Simulation summary

HSE06+D3 predicts that C3BrN [P21/m] has a mean first-shell distance at the Br site of 1.764 angstrom.